According to PBE+D3(BJ), a freestanding sheet of monoclinic W2MoS6 (space group Cm) (2 layers) has a cleavage energy of 0.56 J/m2.
According to PBE+D3(BJ), a freestanding sheet of monoclinic VSnS4 (space group C2/m) (2 layers) has a cleavage energy of 0.40 J/m2.